[HSE06 ΔSCF on r2SCAN geometries] amorphous Ga-Zn oxide (Ga:Zn = 5:1), Ga atom (with a share of the trapped electrons; neighbours O at 1.92, 1.95 and 2.04 Å; nearest metal Ga at 2.52 Å; 1.59 Å from the defect) at an O vacancy (charge 0; the missing O was bonded to 2 Ga and 1 Zn; nearest metals Ga at 1.2 Å, Ga at 1.6 Å, Zn at 2.5 Å, Ga at 3.1 Å and Ga at 3.3 Å) (remark: not checked against measurements; a learned potential made the glass): core-level Ga 2p binding-energy shift (relative to its element's mean in the defect-free film) = -0.02 eV